Calculated properties

## MgCd4O5 in P63mc
SevenNet-l3i5 (machine-learned potential) results
shear modulus (Hill average): 22.04 GPa
Young's modulus (Hill average): 61.53 GPa
elastic constant C11: 126.2 GPa
elastic constant C12: 82.45 GPa
elastic constant C13: 82.98 GPa
elastic constant C33: 142.2 GPa